Calculated properties

YNi2Si2 (I4/mmm), (100) surface, 5.9 Å film by DFT-PBE → vacuum work function 4.16 eV
PtCu2Al2, slab model of the (001) surface, ~13 Å slab cut parallel to the {110} planes of the tetragonal parent structure by DFT-PBE → vacuum work function 3.79 eV
MnNbAs2, (10-10) film, about 9 Å thick, with P for the outermost As by DFT-PBE → vacuum work function 4.71 eV
cubic zirconium nitride(001) surface, slab thickness = 15.9 Å by PBE+rVV10L → vacuum work function 2.35 eV; vs expt.: ZrN (Fm-3m): work function = 3.9 eV
orthorhombic NiCu2(010) surface (Immm), slab thickness = 5.4 Å by DFT-PBE → vacuum work function 4.76 eV
orthorhombic TiCrO4(010) surface (Cmmm), slab thickness = 13.0 Å by DFT-PBE → vacuum work function 6.01 eV
InGaTe2 (R-3m), (11-20) surface, 8.5 Å film by DFT-PBEsol → vacuum work function 4.60 eV
rhombohedral KTiS2(11-20) surface (R-3m), slab thickness = 7.3 Å by DFT-PBEsol → vacuum work function 3.00 eV
monoclinic Y2Al3SnSi(010) surface (Cm), slab thickness = 10.3 Å by DFT (r2SCAN) → vacuum work function 3.96 eV
hexagonal NaMo3Se3(0001) surface (P63/m), slab thickness = 6.7 Å by DFT-PBE → vacuum work function 4.17 eV
orthorhombic CuAs2(100) surface (Pnnm), slab thickness = 9.5 Å by PW91 → vacuum work function 3.97 eV
tetragonal CuAuSn(100) surface (I4/mmm), slab thickness = 8.1 Å by revPBE → vacuum work function 4.23 eV
orthorhombic Ti3MoN2(010) surface (Imm2), slab thickness = 8.3 Å by DFT-PBEsol → vacuum work function 3.65 eV
orthorhombic NiGe (Pnma), (001) surface, 5.7 Å film by DFT-PBEsol → vacuum work function 4.39 eV
RhCo, slab model of the (100) surface, ~8 Å slab cut parallel to {0001} of the hexagonal parent structure, with Ni occupying the outermost Co sites by DFT (r2SCAN) (remark: doubtful) → vacuum work function 4.89 eV
awaruite (Ni3Fe), (111) surface, slab thickness = 4.1 Å by DFT-PBE → vacuum work function 4.94 eV
monoclinic TiMo5(100) surface (P2/m), slab thickness = 11.0 Å by PW91 → vacuum work function 3.86 eV
AlB2-type titanium diboride(11-20) surface, slab thickness = 9.1 Å by DFT (r2SCAN) → vacuum work function 4.62 eV; vs expt.: TiB2 (P6/mmm): work function = 4.19 eV
rhombohedral Zr2CN(11-20) surface (R-3m), slab thickness = 8.2 Å by DFT (r2SCAN) → vacuum work function 2.93 eV
tetragonal TaWMo(110) surface (I4mm), slab thickness = 6.7 Å by DFT-PBE → vacuum work function 4.32 eV
orthorhombic VGeSi(110) surface (F222), slab thickness = 8.2 Å by DFT-PBEsol → vacuum work function 4.39 eV
rock-salt lutetium monosulfide(001) surface, slab thickness = 21.2 Å by DFT-PBEsol → vacuum work function 2.46 eV
monoclinic NiFe(100) surface (C2/m), slab thickness = 4.1 Å by DFT-PBE → vacuum work function 4.74 eV
monoclinic HfSnS2Se2 (P2/m), two-dimensional crystal, 1-layer-thick film by DFT (LDA) → vacuum work function 6.09 eV
cubic NbRu2Al(110) surface (Fm-3m), slab thickness = 4.4 Å by DFT-PBE → vacuum work function 4.59 eV
Ti2Zn, slab model of the (001) surface, ~11 Å thick, outermost Ti replaced by Hf by DFT (LDA) → vacuum work function 4.52 eV
rhombohedral ScVC2(11-20) surface (R-3m), slab thickness = 9.2 Å by WC → vacuum work function 3.32 eV
VOClBr (Imm2), sheet, 1 layer by PBE+D3(BJ) (remark: doubtful) → vacuum work function 5.93 eV
orthorhombic FeCoNi(100) surface (Imm2), slab thickness = 3.6 Å by DFT (LDA) → vacuum work function 4.75 eV
monoclinic cobalt monogermanide(100) surface (C2/m), slab thickness = 5.7 Å by DFT-PBEsol → vacuum work function 4.53 eV
anti-CdI2-type dititanium oxide(10-10) surface (P-3m1), slab thickness = 10.3 Å by DFT-PBE → vacuum work function 3.60 eV
Zr3RuW2Si3, slab model of the (010) surface, ~12 Å slab cut parallel to the {10-10} planes of the hexagonal parent structure by PBEsol+SOC → vacuum work function 3.95 eV